First-principles data

Task: estimate the HSE06 result for L12 InAg₃ (structure optimized with r2SCAN).
Answer: areal ballistic conductance for transport normal to the (001) plane 0.783 ×10¹⁵ S/m², areal ballistic conductance for transport normal to the (110) plane 0.839 ×10¹⁵ S/m² and areal ballistic conductance for transport normal to the (111) plane 0.826 ×10¹⁵ S/m²

Q: What does PBEsol give for CuBa (#194) (structure optimized with r2SCAN) (remark: without dispersion, so weakly bound layers or chains may lie too far apart)?
A: The areal ballistic conductance for transport normal to the (0001) plane is 0.196 ×10¹⁵ S/m², the areal ballistic conductance for transport normal to the (101̄0) plane is 0.229 ×10¹⁵ S/m², the areal ballistic conductance for transport normal to the (112̄0) plane is 0.226 ×10¹⁵ S/m² and the areal ballistic conductance for transport normal to the (101̄1) plane is 0.235 ×10¹⁵ S/m².

Q: What does HSE06 give for CuYSb₂ (#129) (structure optimized with r2SCAN)?
A: The areal ballistic conductance for transport normal to the (001) plane is 0.179 ×10¹⁵ S/m², the areal ballistic conductance for transport normal to the (100) plane is 0.489 ×10¹⁵ S/m², the areal ballistic conductance for transport normal to the (110) plane is 0.435 ×10¹⁵ S/m², the areal ballistic conductance for transport normal to the (101) plane is 0.457 ×10¹⁵ S/m² and the areal ballistic conductance for transport normal to the (111) plane is 0.421 ×10¹⁵ S/m².

Task: estimate the HSE06 result for AlV₂C MAX phase (structure optimized with r2SCAN).
Answer: areal ballistic conductance for transport normal to the (0001) plane 0.321 ×10¹⁵ S/m², areal ballistic conductance for transport normal to the (101̄0) plane 0.767 ×10¹⁵ S/m², areal ballistic conductance for transport normal to the (112̄0) plane 0.767 ×10¹⁵ S/m² and areal ballistic conductance for transport normal to the (101̄1) plane 0.758 ×10¹⁵ S/m²